Simulation summary

Crystal	Symmetry	Functional	Result
tetragonal Ti4PdAl5	P4/mmm, No. 123	r2SCAN	bulk modulus 123 GPa
tetragonal LaNiRhSbP	P4/nmm, No. 129	r2SCAN	volume 18.8 Å³ per atom
trigonal AgMgAlF6	P-31c, No. 163	r2SCAN	field gradient Vzz (Ag) -2.12 ×10²¹ V/m²; field gradient's asymmetry (Ag) 0.00; field gradient Vzz (Mg) 0.83 ×10²¹ V/m²; field gradient's asymmetry (Mg) 0.00; quadrupole coupling size (Mg) 3.98 MHz; highest NQR line (Mg) 1.19 MHz
orthorhombic Ti3Ga5	Cmcm, No. 63	r2SCAN	nearest neighbours (Ga–Ga) 2.55 Å; nearest neighbours (Ti–Ga) 2.57 Å